* Ag3TlGa2Se6 (space group I-4): r2SCAN calculated direct band gap 0.302 eV
* CuIn5 (space group Cmmm), at the lattice parameters of AgIn5: PBEsol DOS within ~0.2 eV of EF 0.433 states/eV per atom
* AuSn4InSb4 (space group P2): r2SCAN (remark: doubtful: this method may have relaxed the cell to another structure than the given one) DOS within ~0.2 eV of EF 0.456 states/eV per atom
* MgMnSe2 (space group P4/mmm), P = 2.5 GPa: PBEsol (remark: not the ground state) volume strain εV -3.916 %